Computed values

When a neutral silver vacancy defect in chalcopyrite silver thiogallate [I-42d, no. 122] (32-atom cell) is calculated with revPBE (remark: doubtful), the total magnetization of the cell is 0.415 μB and the maximum local spin moment is 0.033 μB.
We ran DFT (r2SCAN) on a chlorine-for-nitrogen substitution in rock-salt thorium mononitride (1 in 16) and found that its N(E) within ~0.4 eV of EF is 0.423 states/eV per atom.
We ran DFT (PBEsol) on GaNi2Sb(100) [Pmn21, no. 31] (3.7 Å film) and found that its surface energy per unit area is 1.22 J/m^2.
We ran optB88-vdW on S4SnTa [P2/m, no. 10] (remark: without LO-TO splitting) and found that its highest Γ-point phonon frequency is 341 cm⁻¹.
We ran PW91 on the (110) surface plane of osbornite (titanium mononitride) (8.9 Å film) (remark: doubtful: it includes the strain energy of another functional's geometry) and found that its surface energy per unit area is 2.61 J/m^2.
When GaAl5As5P [Pmm2] is calculated with GFN1-xTB (tight binding), the atomic volume is 21.9 Å³/atom.
We ran GFN1-xTB (tight binding) on neutral oxygen in an interstitial position in β-tin silicon [I41/amd, no. 141] (32-atom cell) (remark: doubtful: the k-mesh, or the interpolation on it, may be too coarse) and found that its N(E) within ~0.4 eV of EF is 0.508 states/eV per atom.
We ran DFT (PBEsol) on NbSe4V(100) [Cmmm, no. 65] (4.3 Å film) and found that its WF is 5.10 eV.
When the (10-10) surface of wurtzite MgS [P63mc] (13.9 Å film) is calculated with DFT (r2SCAN), the average nearest-neighbour interatomic distance is 2.399 Å, the distance between the top and bottom atomic planes of the slab is 11.84 Å and the minimum nearest-neighbour distance is 2.317 Å.
When As3Ga2In3Sb2 [R3m, no. 160] is calculated with DFT (PBEsol), the bulk modulus B0 is 53 GPa.
We ran HSEsol on Ag3Cr3SSe2Te3 [Cm, no. 8] and found that its maximum local spin moment is 3.222 μB.
Measurements on InS (orthorhombic, Pnnm) find a band gap of 1.9 eV. We ran DFT (LDA) on indium monosulfide [P-6m2, no. 187] and found that its computed VBM–CBM gap is 0.48 eV.